First-principles data

According to HSE06 hybrid DFT, the (100) surface of CaTiN2 (Pmmn) (9.0 Å film) has an electron affinity (EA) of 1.68 eV.

At the HSE12 level, an AuSbSrTe₃(010) slab (P2₁/m, #11) (8.8-Å-thick slab) shows an electron affinity (EA) of 3.50 eV.

According to HSE06 hybrid DFT, a freestanding sheet of Sb₂Se₃ has an electron affinity (EA) of 3.67 eV.

At the GGA-PBEsol level, a neutral Ca vacancy (VCa) in a sheet of calcium manganese bromide (Ca₂MnBr₆) (calculated in a cell of 27 atoms) shows an electron affinity (EA) of 5.99 eV.